formula, system, theory, remark, result
reduced-density amorphous SiO2, "reaction Si-O + H2 → Si-H + H-O of one molecule with one Si-O bond, post-reaction structure for one scissile bond (1.63 Å, chosen for a low TS), attacked Si center bound to 4 O, leaving-group O to 2 Si at 125° to the scissile bond", r2SCAN+rVV10, the glass is a bond-switching model, r(Si_attacked–O_leaving) 2.70 angstrom; r(Si_attacked–H_mol) for the molecule's attacking atom 1.46 angstrom; distance d(H–H) between the molecule's attacking atom and the atom being transferred 2.55 angstrom; O···H distance (leaving atom to transferred atom) 0.97 angstrom
fluorosilicate glass (SiOF) with 7% F (modelled as Si36F8O68), "reaction Si-O + HBr → Si-Br + H-O of one molecule with one Si-O bond, at one 1.62 Å bond picked for a low transition state, with the attacked Si bonded to 1 F and 3 O, and the leaving O to 2 Si at an angle of 133° to the bond, with the molecule beside it, before it reacts", r2SCAN+rVV10, the glass is a bond-switching model, r(Si_attacked–O_leaving) 1.62 angstrom; Si···Br separation of the attacked centre and the guest molecule's Br 3.93 angstrom; interatomic distance between the reacting molecule's Br and the migrating H 1.43 angstrom; O···H distance (leaving atom to transferred atom) 4.28 angstrom
OSG network (SiCOH) of composition Si30C10O55H30 with a third as many CH3 groups as silicon atoms, "reaction Si-O + HBr → Si-Br + H-O of one molecule with one Si-O bond, at one 1.63 Å bond picked for a low product, with the attacked Si bonded to 3 O and 1 C, and the leaving O to 2 Si at an angle of 151° to the bond, at the transition state", r2SCAN+rVV10, the glass is a bond-switching model, r(Si_attacked–O_leaving) 1.99 angstrom; Si···Br separation of the attacked centre and the guest molecule's Br 2.64 angstrom; interatomic distance between the reacting molecule's Br and the migrating H 2.00 angstrom; O···H distance (leaving atom to transferred atom) 1.01 angstrom
Zn2SiO4 in non-crystalline form, "reaction Si-O + NH3 → Si-NH2 + H-O of one molecule with one Si-O bond, d(Si–O) = 1.63 Å, chosen as typical, attacked SiO_4 site, leaving O coordinated by 1 Si and 2 Zn (124°, 129° to the bond), molecule beside the bond, unreacted", r2SCAN+rVV10, a learned potential made the glass; other bonds change too, r(Si_attacked–O_leaving) 1.66 angstrom; Si···N separation of the attacked centre and the guest molecule's N 2.94 angstrom; interatomic distance between the reacting molecule's N and the migrating H 1.02 angstrom; O···H distance (leaving atom to transferred atom) 1.82 angstrom
amorphous CaMgSi2O6, "reaction Si-O + NH3 → Si-NH2 + H-O of one molecule with one Si-O bond, at one 1.62 Å bond picked for a low transition state, with the attacked Si bonded to 4 O, and the leaving O to 1 Si, 2 Mg and 1 Ca at angles of 77°, 96° and 147° to the bond, with the molecule beside it, before it reacts", r2SCAN+rVV10, a learned potential made the glass; other bonds change too, r(Si_attacked–O_leaving) 1.63 angstrom; Si···N separation of the attacked centre and the guest molecule's N 3.10 angstrom; interatomic distance between the reacting molecule's N and the migrating H 1.03 angstrom; O···H distance (leaving atom to transferred atom) 2.50 angstrom
Hf2Si2O5N2 in non-crystalline form, "reaction Si-O + NH3 → Si-NH2 + H-O of one molecule with one Si-O bond, at one 1.59 Å bond picked for a low transition state, with the attacked Si bonded to 3 O and 1 N, and the leaving O to 1 Si and 1 Hf at an angle of 132° to the bond, at the transition state", r2SCAN+rVV10, a learned potential made the glass; other bonds change too; the highest of 3 saddles, r(Si_attacked–O_leaving) 2.35 angstrom; Si···N separation of the attacked centre and the guest molecule's N 1.85 angstrom; interatomic distance between the reacting molecule's N and the migrating H 2.55 angstrom; O···H distance (leaving atom to transferred atom) 0.97 angstrom
amorphous Si4O5N2, "reaction Si-O + HCl → Si-Cl + H-O of one molecule with one Si-O bond, at one 1.61 Å bond picked as typical, with the attacked Si bonded to 2 O and 2 N, and the leaving O to 2 Si at an angle of 167° to the bond, with the molecule beside it, before it reacts", r2SCAN+rVV10, a learned potential made the glass, r(Si_attacked–O_leaving) 1.61 angstrom; Si···Cl separation of the attacked centre and the guest molecule's Cl 3.14 angstrom; interatomic distance between the reacting molecule's Cl and the migrating H 1.29 angstrom; O···H distance (leaving atom to transferred atom) 4.09 angstrom